crystal, case, theory, remark, result
O vacancy with added 2 F near the interface of orthorhombic Hf0.5Zr0.5O2(100) on amorphous SiO2, "orthorhombic Hf0.5Zr0.5O2 side, distance to interface 1 = 0.7 Å", HSE06 hybrid DFT, one site in one model, net magnetic moment (spin only) in charge state 0 0.00 μB
in-layer C interstitial defect in free-standing ML 2H-WSe2, -, HSE06 hybrid DFT, "the same atoms are lower as another defect; such sites, shapes and spins missed their lab check", "total spin moment, charge state +1 1 μB; C–W bond length to the nearest neighbor (q = +1) 2.01 Å; q_Bader(C), charge state +1 -0.87 e; total spin moment, charge state 0 0.0 μB; C–W bond length to the nearest neighbor (q = 0) 2.07 Å; q_Bader(C), charge state 0 -0.84 e"
a vacancy of S in free-standing monolayer GaS, -, HSE06 hybrid DFT, "such sites, shapes and spins missed their lab check", "total spin moment, charge state +2 0.0 μB; total spin moment, charge state +1 1 μB; total spin moment, charge state 0 0.0 μB; total spin moment, charge state -1 1 μB; total spin moment, charge state -2 0.0 μB"
silicon dangling bond back-bonded to three oxygen atoms near the interface of SiO2 with Si(001), "a-SiO2 side of interface 1, d = 3.1 Å", HSE06 hybrid DFT, one site in one model, "net magnetic moment (spin only) in charge state -1 0.00 μB; nearest-neighbor distance of the Si atom, to O, charge state -1 1.705 Å; IAO partial charge on Si (charge state -1) 0.84 e"